{"compound": "orthorhombic TmCoSi3", "space_group": "Cmmm", "method": "r2SCAN", "remark": "4f levels left out", "theoretical bandgap [eV]": 0.0}
{"compound": "tetragonal Ga2SiS", "space_group": "I-42d", "method": "HSE06", "theoretical bandgap [eV]": 2.1}
{"compound": "orthorhombic BaLaCuTe3", "space_group": "Pnma", "method": "DD-r2SCANH with spin-orbit coupling", "theoretical bandgap [eV]": 1.4}
{"compound": "orthorhombic Zn2AsN3", "space_group": "Cmc2_1", "method": "HSE06", "theoretical bandgap [eV]": 3.0}